Simulation summary

At the HSE06 level, interstitial H in amorphous In-Sn-Zn-O with an In:Sn:Zn atomic ratio of 4:1:1 (mean over 6 sites with 3 In around the hydroxyl's O, Fermi level at the conduction band minimum, against ½H2) (remark: a learned potential made the glass; not checked against measurements) shows an E_f (q = +1) of -1.16 eV.
According to RPBE//rev-vdW-DF2, SiI2N(CH3)2 adsorbed on Si-terminated ZrSi2(021) (axes c < a < b) (remark: the same calculation in rev-vdW-DF2 missed its lab check; some starts fell apart, so it may be short-lived) has an E_f vs. CH₄(g), NH₃(g), SiH₄(g), HI(g) and H₂(g) of 0.82 eV.
At the HISS level, interstitial O in amorphous In-Ga-Zn-O with an In:Ga:Zn atomic ratio of 1:3:6 (at a site where it rests at charge 0 as a peroxide ion, with O bonded to Ga at 1.92 Å, Zn at 2.02 Å, and O bonded to Zn at 2.05 Å, Zn at 2.06 Å, In at 2.65 Å, Fermi level at the conduction band minimum, against ½O2) (remark: a learned potential made the glass; not checked against measurements, and a related check on crystals missed; one site in one model; a lower form exists) shows an E_f (q = -2) of -2.18 eV.
According to HSE06, one H sitting in an O vacancy of amorphous In-Sb oxide having In:Sb = 5:1 (mean over sites, Fermi level at the conduction band minimum, against ½O2 and ½H2) (remark: a learned potential made the glass; not checked against measurements; some of its traps are shallow in r2SCAN, and may ionise in a larger cell) has an E_f (q = -1) of 4.24 eV.
According to HSE06, interstitial H near the interface of SiO2 on relaxed Si0.25Ge0.75(001) (1.2 Å into the amorphous SiO2 from interface 2, bonded to 1 Ge at charge +1, bonded to 1 Si at charge -1, Fermi level at the VBM of Si0.25Ge0.75, against H2 molecules) (remark: one site in one model; its rebonding leaves an atom further out short of a bond; its depth differs with its charge; not checked against measurements) has an E_f (q = -1) of 1.41 eV.
According to rev-vdW-DF2, SiH₃SiHSiH₃(ads) on CoSi₂(111) (Si-term., 1.8 PF₃/nm² preadsorbed) (1.12 nm² cell) (remark: this method missed its lab check on clean surfaces; an adsorbed state may be short-lived) has a formation energy with SiH₄(g) and H₂(g) as reference states of -1.10 eV.
According to HSE06, interstitial C near the interface of amorphous Al2O3 on amorphous InGaZn4O7 (3.5 Å into the amorphous InGaZn4O7 from interface 2, bonded to 3 O at charge +4, bonded to 1 In + 2 O at charge +2, Fermi level at the VBM of amorphous InGaZn4O7, against graphite) (remark: one site in one model; includes a wider rearrangement of the stack; not converged with the cell's size; not checked against measurements) has an E_f (q = +4) of -6.53 eV.
At the rev-vdW-DF2 level, atomic H adsorbed on Si-terminated tetragonal WSi2(112) precovered with 7.2 Si per nm² (1.24 nm² cell) (remark: this method missed its lab check on clean surfaces; the surface itself rearranges; an adsorbed state may be short-lived) shows a formation energy relative to H₂(g) of -0.40 eV and a change in E_ads with respect to the pristine surface (positive = less strongly bound) of 0.17 eV.
At the r2SCAN+rVV10//rev-vdW-DF2 level, adsorbed RhCl(CO) on Rh(211) with preadsorbed O at 15.0 atoms/nm² (1.07 nm² cell) (remark: the same calculation in rev-vdW-DF2 missed its lab check on clean surfaces; the surface itself rearranges; the layer rearranges into a higher form than its reference, and a lower one may exist; the search may have missed a lower arrangement of the layer; the slab's lower magnetic state isn't used) shows a formation energy w.r.t. Rh(s) + CH₄(g) + H₂O(g) + HCl(g) + H₂(g) of 1.42 eV.
At the optB88-vdW//rev-vdW-DF2 level, NiCp adsorbed on Ni/Si-terminated NiSi(111) precovered with 10.4 O per nm² (1.16 nm² cell) (remark: the same calculation in rev-vdW-DF2 missed its lab check on clean surfaces; the layer has a lower arrangement that the search missed; the search may have missed a lower arrangement of the layer; may include a further rebuilding of the surface) shows a ΔEf (vs. Ni(s), CH₄(g), H₂(g)) of 4.91 eV and a change in E_ads with respect to the pristine surface (positive = less strongly bound) of 0.84 eV.
According to RPBE//rev-vdW-DF2, CH₃CH₂O adsorbed on CH₂CHCH₂-precovered Ru(0001) with 2.9 CH₂CHCH₂ per nm² (1.02 nm² cell) (remark: the same calculation in rev-vdW-DF2 missed its lab check on clean surfaces) has a formation energy referenced to gas-phase CH₄, H₂O and H₂ of 2.21 eV and a change in E_ads with respect to the pristine surface (positive = less strongly bound) of 0.37 eV.
According to HISS, a Si vacancy near the interface of SiO2 on Si0.75Ge0.25(001) strained to Si (3.5 Å into the Si0.75Ge0.25 from interface 1, at a site bonded to 1 Ge + 3 Si, Fermi level at the VBM of Si0.75Ge0.25, against Si) (remark: one site in one model; the defect moves or rebonds away from this site; not checked against measurements) has an E_f (q = +2) of 4.54 eV.
According to HISS, an H interstitial near the Si₃N₄/GaN(11̄00) interface (1.3 Å into the amorphous Si3N4 from interface 2, bonded to 1 N at charge +1, bonded to 1 Si at charge -1, Fermi level at the VBM of GaN, against H2 molecules) (remark: one site in one model; the H stays a proton, with its electrons on the stack's own atoms; not checked against measurements) has an E_f (q = 0) of 1.98 eV.
According to HISS, interstitial H in the HfO₂/Ge(001) interface region (7.0 Å into the Ge from interface 1, the upper (001) face of Ge against HfO2, bonded to 2 Ge at charge +1, bonded to 1 Ge at charge -1, Fermi level at the VBM of Ge, against H2 molecules) (remark: one site in one model; not checked against measurements) has an E_f (q = +1) of 1.13 eV, an E_f (q = 0) of 1.83 eV and an E_f (q = -1) of 2.28 eV.
According to r2SCAN+rVV10//rev-vdW-DF2, SiHI2 adsorbed on Si-terminated Mo3Si(110) precovered with 3.7 PF3 per nm² (1.35 nm² cell) (remark: the same calculation in rev-vdW-DF2 missed its lab check on clean surfaces; the layer rearranges into a higher form than its reference, and a lower one may exist; an adsorbed state may be short-lived) has a formation energy referenced to gas-phase HI, SiH₄ and H₂ of -2.51 eV and a change in E_ads with respect to the pristine surface (positive = less strongly bound) of 0.80 eV.
At the rev-vdW-DF2 level, AlH₃Cl adsorbed on η2-CuAl(001) terminated by Al and Cu (axes b < c < a) (remark: this method missed its lab check) shows a ΔEf (vs. Al(s), HCl(g), H₂(g)) of -2.74 eV.
At the optB88-vdW//rev-vdW-DF2 level, CHCHNH adsorbed on Al-terminated NiAl(100) (remark: the same calculation in rev-vdW-DF2 missed its lab check) shows a formation energy referenced to gas-phase CH₄, NH₃ and H₂ of 0.52 eV.
According to HSE06, Zn on Hf's site near the interface of amorphous HfO2 on amorphous InGaZnO4 (0.5 Å into the amorphous HfO2 from interface 2, at a site bonded to 8 O, Fermi level at the VBM of amorphous InGaZnO4, against hcp Zn and hcp Hf) (remark: one site in one model; includes a wider rearrangement of the stack; not converged with the cell's size; a hybrid's energy for a metal is a doubtful reference; not checked against measurements) has an E_f (q = +2) of 6.58 eV and an E_f (q = +1) of 8.12 eV.
At the rev-vdW-DF2 level, Al(CH3CH(CH2)CH3)(acac) adsorbed on Al/Cu-terminated θ-CuAl2(101) (acac: acetylacetonate) (remark: this method missed its lab check) shows a formation energy ΔEf with respect to solid aluminum and gaseous CH₄, H₂O and H₂ of 4.58 eV.
According to optB88-vdW//rev-vdW-DF2, atomic Ti adsorbed on Al-terminated γ-TiAl(110) precovered with 15.3 Al per nm² (1.37 nm² cell) (remark: the same calculation in rev-vdW-DF2 missed its lab check on clean surfaces) has a formation energy referenced to solid Ti of 0.73 eV and a change in E_ads with respect to the pristine surface (positive = less strongly bound) of 0.16 eV.
According to RPBE//rev-vdW-DF2, AlH(CH3) adsorbed on Al-terminated RuAl(100) precovered with 1.9 chd per nm² (1.61 nm² cell, chd: 1,3-cyclohexadiene) (remark: the same calculation in rev-vdW-DF2 missed its lab check on clean surfaces) has a ΔEf vs. Al(s) and CH₄(g) of 0.54 eV.
At the rev-vdW-DF2 level, SiH2CH3 adsorbed on Ru/Si-terminated CsCl-type RuSi(110) precovered with 2.1 tmm per nm² (0.97 nm² cell, tmm: trimethylenemethane) (remark: this method missed its lab check on clean surfaces) shows a formation energy referenced to gas-phase CH₄, SiH₄ and H₂ of -1.14 eV and a change in E_ads with respect to the pristine surface (positive = less strongly bound) of 0.03 eV.
At the rev-vdW-DF2 level, Hf(CH3O)(MeCp) adsorbed on Hf/N-terminated HfN(100) (remark: this method missed its lab check) shows a formation energy ΔEf with respect to solid hafnium and gaseous CH₄, H₂O and H₂ of 3.83 eV.
According to r2SCAN, near-interfacial O_i defect in an a-Al₂O₃/a-InGaZnO₄ stack (4.4 Å into the amorphous InGaZnO4 from interface 1, bonded to 2 O at charge +2, bonded to 2 Ga + 1 Zn at charge -2, Fermi level at the VBM of amorphous InGaZnO4, against O2 molecules) (remark: one site in one model; the defect moves or rebonds away from this site; not converged with the cell's size; not checked against measurements) has an E_f (q = -1) of 1.32 eV.
At the r2SCAN+rVV10//rev-vdW-DF2 level, Al(EtCp)Cl adsorbed on Al-terminated Ni2Al3(10-11) (remark: the same calculation in rev-vdW-DF2 missed its lab check) shows a formation energy ΔEf with respect to solid aluminum and gaseous CH₄, HCl and H₂ of 4.99 eV.
At the r2SCAN level, Ga on Hf's site near the interface of amorphous HfO2 on amorphous InGa3Zn2O8 (5.8 Å into the amorphous HfO2 from interface 2, at a site bonded to 7 O, Fermi level at the VBM of amorphous InGa3Zn2O8, against α-Ga and hcp Hf) (remark: one site in one model; not checked against measurements) shows an E_f (q = +1) of 6.73 eV and an E_f (q = 0) of 7.46 eV.
At the r2SCAN level, interstitial O₂ in a-InGaZnO with In:Ga:Zn = 2:1:3 (at a site beside a void where it rests at charge 0 as a triplet O2 molecule, with O bonded to no metal, and O bonded to Zn at 2.39 Å, Fermi level at the conduction band minimum, against O2 gas) (remark: a learned potential made the glass; not checked against measurements, and a related check on crystals missed; without dispersion; one site in one model; includes a lasting rearrangement of the glass) shows an E_f (q = 0) of 0.92 eV and an E_f (q = -1) of 0.49 eV.
At the DD-PBE0 level, interstitial Cl in amorphous Ga-Zn oxide (Ga:Zn = 1:1) (at a site where it rests at charge -1 as a chloride ion, with Cl bonded to Zn at 2.27 Å, Zn at 2.59 Å, Zn at 2.73 Å, Fermi level at the conduction band minimum, against ½Cl2) (remark: a learned potential made the glass; not checked against measurements; one site in one model; includes a lasting rearrangement of the glass) shows an E_f (q = -1) of -2.79 eV.
At the HISS level, B on Si's site near the interface of SiO2 on Si(001) (model 3) (1.5 Å into the amorphous SiO2 from interface 2, at a site bonded to 4 O, Fermi level at the VBM of Si, against α-rhombohedral B and Si) (remark: one site in one model; not checked against measurements) shows an E_f (q = -1) of 3.34 eV.
According to optB88-vdW//rev-vdW-DF2, CH₂CHCH* on Si-precovered Ni-terminated δ-Ni₂Si(100) (cell axes ordered b < a < c, 11.5 Si per nm²) (1.05 nm² cell) (remark: the same calculation in rev-vdW-DF2 missed its lab check on clean surfaces; the surface itself rearranges) has a formation energy with CH₄(g) and H₂(g) as reference states of 2.08 eV and a change in E_ads with respect to the pristine surface (positive = less strongly bound) of -0.79 eV.
At the RPBE//rev-vdW-DF2 level, atomic Si adsorbed on Si-terminated TaSi2(10-12) precovered with 7.9 Si per nm² (1.53 nm² cell) (remark: the same calculation in rev-vdW-DF2 missed its lab check on clean surfaces) shows a formation energy with SiH₄(g) and H₂(g) as reference states of 0.25 eV and a change in E_ads with respect to the pristine surface (positive = less strongly bound) of 0.40 eV.
At the optB88-vdW//rev-vdW-DF2 level, atomic H on H-precovered (10.2 nm⁻²) Co/Si-terminated CoSi(100) (1.56 nm² cell) (remark: the same calculation in rev-vdW-DF2 missed its lab check on clean surfaces) shows a formation energy relative to H₂(g) of 0.05 eV.